Computed values

rev-vdW-DF2 run on atomic H adsorbed on Ni-terminated δ-Ni2Si(100) (axes b < a < c) precovered with 8.6 SiCl per nm², 1.05 nm² cell (remark: an adsorbed state may be short-lived; the layer has a lower arrangement that the search missed) finished: d_min(H–Ni), adsorbate H to surface Ni = 1.57 Å, d_min(H–Si), adsorbate H to surface Si = 1.77 Å
rev-vdW-DF2 run on atomic H adsorbed on Al/Ni-terminated NiAl(110) precovered with 3.0 Me-amd per nm², 1.64 nm² cell, Me-amd: N,N'-dimethylacetamidinate finished: d_min(H–Ni), adsorbate H to surface Ni = 1.66 Å